Calculated properties

r²SCAN gives the (11-20) surface of rhombohedral Zr2NiAl3 (R-3m) an electron work function of 4.2 eV.

r²SCAN predicts that the (1 1 0) surface of tetragonal WFe2 (I4/mmm) has an electron work function of 5.0 eV.

r²SCAN predicts that the (01-12) surface of Fe5Ge (P-3m1) has an electron work function of 4.7 eV.

r²SCAN predicts that the (0 0 1) surface of orthorhombic LaAl (Cmcm) has an electron work function of 3.4 eV.

r²SCAN+rVV10 predicts that the (0001) surface of hexagonal CaB2C6 (P6/mmm) has an electron work function of 2.6 eV.

r²SCAN predicts that the (001) surface of Rb2Au5In3 (C2/m) has an electron work function of 2.3 eV.

r²SCAN predicts that the (211) surface of MnIn4 (Im-3m) has an electron work function of 4.1 eV.

r²SCAN predicts that the (001) surface of CoAlSi (P21/m) (no spin) has an electron work function of 3.9 eV.

r²SCAN predicts that the (0 1 0) surface of orthorhombic LaIr2Ga3 (Cmcm) has an electron work function of 3.8 eV.

r²SCAN gives the (112) surface of tetragonal Mn2RhSn (I-4m2) an electron work function of 4.4 eV.

r²SCAN predicts that the (0 0 1) surface of o-Fe3B has an electron work function of 4.4 eV.

r²SCAN gives the (010) surface of Zr2TiC2 (C2/m) an electron work function of 3.6 eV.

r²SCAN gives the (1 0 1) surface of tetragonal TcCuAl2 (P4/mmm) an electron work function of 4.4 eV.

r²SCAN predicts that the (1 1 2) surface of tetragonal TiRh has an electron work function of 3.7 eV.

r²SCAN predicts that the (1 0 0) surface of tetragonal Y2Ru (I4/mcm) has an electron work function of 2.4 eV.

r²SCAN predicts that the (2 0 1) surface of monoclinic HfNb6Mo2 (C2/m) has an electron work function of 3.9 eV.

r²SCAN predicts that the (1 1 0) surface of zinc-blende RuN has an electron work function of 5.1 eV.

r²SCAN predicts that the (1 1 0) surface of tetragonal Ni4Ir (I4/m) has an electron work function of 4.4 eV.

r²SCAN gives the (20-21) surface of hexagonal Mn3Pt (P63/mmc) an electron work function of 4.2 eV.

r²SCAN predicts that the (3 1 -3) surface of monoclinic Mg7In5 (C2/m) has an electron work function of 3.8 eV.

r²SCAN gives the (1 0 -2) surface of monoclinic CrMnSi2 (P21) an electron work function of 4.5 eV.

r²SCAN gives the (0 0 1) surface of tetragonal PrCoSi (P4/nmm) an electron work function of 2.3 eV.

r²SCAN predicts that the (30-31) surface of D019 Ti3In (P63/mmc) has an electron work function of 4.2 eV.

r²SCAN gives the (10-17) surface of rhombohedral Fe6Co (R-3m) an electron work function of 4.9 eV.

r²SCAN predicts that the (1 0 0) surface of tetragonal SrAu3Ge (P4/nmm) has an electron work function of 4.1 eV.

r²SCAN predicts that the (10-11) surface of rhombohedral MoBe3 (R-3m) has an electron work function of 4.8 eV.

r²SCAN gives the (1 0 3) surface of orthorhombic Fe3GaAl2 (Pmmm) an electron work function of 4.5 eV.

r²SCAN predicts that the (0001) surface of rhombohedral Ho2Th (R-3m) has an electron work function of 3.6 eV.

r²SCAN predicts that the (4 0 -1) surface of monoclinic NbAs2 (C2/m) has an electron work function of 5.0 eV.

r²SCAN predicts that the (1 1 2) surface of tetragonal TiFePt2 (I4/mmm) has an electron work function of 4.6 eV.

r²SCAN predicts that the (01-12) surface of NdTh (R-3m) has an electron work function of 3.5 eV.

r²SCAN gives the (213) surface of CoZn3 (I4/mmm) an electron work function of 4.4 eV.